DFT results

At the DFT (PBEsol) level, Sc2In2AlN5 (R-3m) (at 4.5 GPa) shows a V/N of 10.9 Å³/atom.

At the DD-PBE0 level, Mg₃Hf₂TiIr₃Al₃ (No. 44) shows a calculated minimum vertical band gap of 1.553 eV.

At the DFT (PBEsol) level, Ta2TiRh9 (P-3m1) shows a bulk modulus B of 283 GPa.

According to mBEEF, ZrIrLiAl (No. 216) has a ΔEf of -0.82 eV atom⁻¹.

At the HSE06+BSE level, Sc₂AlGaN₄ (No. 12) shows a refractive index at λ = 589 nm from the Bethe–Salpeter equation of 2.864.

At the B3PW91 level, MgHfN₂ (No. 166) shows a calculated minimum vertical band gap of 3.906 eV.

At the PET-MAD-S 1.6 (machine-learned potential) level, HfPt₂Au (No. 139) (+1% (001) biaxial strain, out-of-plane dimension fixed) shows a minimum optical phonon frequency ω_min at the Γ point (imaginary modes negative) of 104.4 cm-1.

At the DFT (PBEsol) level, Y₂RuFeZn (No. 44) shows a V/N of 18.7 Å³/atom.

At the hybrid DFT (HSE06) level, Cs₂K₂OBr₂ (No. 139) shows a V/N of 36.7 Å³/atom.

At the SevenNet-l3i5 (machine-learned potential) level, CsKPt₃Se₄ (No. 42) shows a V/N of 30.9 Å³/atom.

According to PET-OMat-S+D3(BJ) (machine-learned potential), SiF₄ (No. 217) (P = 6 GPa) (remark: without LO-TO splitting) has an ω_max(Γ) of 950 cm-1.

According to DFT (PBEsol), BaSrCa₃O₅ (No. 8) has a VRH shear modulus G of 57.98 GPa, a Young's modulus E in the Hill approximation of 144.9 GPa, a frequency of the highest optical mode at Γ in the computed cell of 460.0 cm-1, an alloy formation enthalpy from the C2/m parent compounds BaSr₄O₅ and BaCa₄O₅ of 10.68 meV atom⁻¹, a ν_VRH of 0.249 and a polycrystalline longitudinal sound velocity of 6.197 km s⁻¹.